First-principles data

Formula & Space group & Case & Theory & E_vac − E_CBM [eV] & lab value \\
\hline
Sr2CoSi2O7(110) surface & P-421m & SiO termination above 2 O, from the bulk band edges & HSE & 1.50 & - \\
K4Na2Si6O15(10-1) surface & C2/c & Na termination above O, from the bulk band edges & r²SCAN & -0.61 & - \\
zirconium monosulfide(101) surface & I41md & S termination above Zr, from the bulk band edges & r²SCAN & 3.87 & - \\
half-Heusler ThNiSn(110) surface & - & ThNiSn termination above ThNiSn, from the bulk band edges & HSE & 3.33 & - \\
ZnGeAsP & Cc & (110) surface, ending in half a plane of As over Zn, from the bulk band edges & r²SCAN & 3.62 & - \\
wolframite-type manganese molybdate(110) surface & - & 2 O termination above MnMo, from the bulk band edges & HSE & 4.99 & - \\
Mg3Sb2 & P-3m1 & (10-11) surface, ending in Mg over Sb, from the bulk band edges & r²SCAN+rVV10 & 3.18 & Mg3Sb2 (P-3m1): electron affinity 3 eV \\
C18H6Ca3O12(0001) surface & R-3 & Ca termination above 3 O, from the bulk band edges & r²SCAN+rVV10 & 4.18 & - \\
MnFeO(BO3) & Pnma & (210) surface, ending in 3 O over O, from the bulk band edges & r²SCAN+U & 4.27 & - \\
Fe7O8 & P-1 & (01-1) surface, ending in Fe3O4 over Fe4O4, from the bulk band edges & r²SCAN+U & 3.59 & - \\
Ba4Mg(CN2)4F2 & P21/c & (001) surface, ending in N over C, BaN (out of BaN2) and BaN2, from the bulk band edges & r²SCAN & 0.65 & - \\
Ruddlesden-Popper Ca4Ti3O10(010) surface & - & 3 O termination above 2 Ca, from the bulk band edges & HSE & 3.30 & - \\
CuAuSe4(100) surface & P21/m & Cu termination above Se, from the bulk band edges & r²SCAN & 4.48 & - \\
CaV2O4(110) surface & C2221 & O termination above 2 V, from the bulk band edges & r²SCAN+U & 2.68 & - \\
In3GaO6 & R-3 & (11-20) surface, ending in In over O, from the bulk band edges & r²SCAN & 4.22 & - \\
CaLaCrWO6 & Pc & (10-1) surface, ending in half a plane of O over O, CaLaCrW, O, 2 O and 2 O, from the bulk band edges & HSE & 2.62 & - \\
CuAlTeS(010) surface & Cc & Al termination above TeS, from the bulk band edges & r²SCAN & 3.31 & - \\
SZO(110) surface & Cmcm & 2 O termination above O, from the bulk band edges & HSE & 1.92 & - \\
Zr3O3N2(010) surface & Cm & Zr3O3N2 termination above Zr3O3N2, from the bulk band edges & HSE & 1.94 & - \\
KZnAs(11-24) surface & P63/mmc & KZnAs termination above KZnAs, from the bulk band edges & r²SCAN+rVV10 & 2.68 & - \\
BaNiF4 & Cmc21 & (010) surface, ending in F over F and Ba, from the bulk band edges & r²SCAN+U & 2.60 & - \\
BaGaAlSe4(210) surface & P4/nbm & BaSe (out of BaGaAlSe2) termination above Se, GaAlSe (out of BaGaAlSe2) and Se, from the bulk band edges & HSE & 2.24 & - \\
ZnAlON(120) surface & Pca21 & Zn0.5O0.5 (out of ZnAlON) termination above Zn0.5AlO0.5N (out of ZnAlON) and ZnAlON, from the bulk band edges & r²SCAN & 3.53 & - \\
LaTa3O9(100) surface & Pnma & Ta2O3 termination above O, from the bulk band edges & r²SCAN & 2.76 & - \\